Computed values

DFT (PBEsol) gives PNbSe<sub>4</sub> [Cmmm] a density of states at the Fermi level of 0.393 states/eV per atom. DFT (PBE) gives ZrN [F-43m] a density of states at the Fermi level of 0.338 states/eV per atom and a mean Fermi velocity of 6.821 10⁵ m/s. DFT (r2SCAN) predicts that CoNiSi<sub>4</sub> [R-3m] (+1.5% strain applied along the [11-20] axis) has a density of states at the Fermi level of 0.183 states/eV per atom. DFT (r2SCAN) predicts that AuBiO<sub>2</sub> [P4mm] has a density of states at the Fermi level of 0.072 states/eV per atom.